Q: What does DFT (r2SCAN) give for orthorhombic Ga3Ni (Pnma, no. 62)?
A: The absorptive part of the interband relative permittivity at 0.5 eV is 55, the absorptive part of the interband relative permittivity at 0.75 eV is 38, the absorptive part of the interband relative permittivity at 1 eV is 36, the absorptive part of the interband relative permittivity at 1.25 eV is 38, the absorptive part of the interband relative permittivity at 1.5 eV is 37 and the absorptive part of the interband relative permittivity at 2 eV is 31.

Task: estimate the DFT (r2SCAN) result for cubic FeGeIrRu (F-43m, no. 216).
Answer: absorption cross section per unit volume of a small sphere in water from 400 to 700 nm 8.8 μm²/μm³ and absorption cross section per unit volume of a small sphere in water from 700 to 1350 nm 3.5 μm²/μm³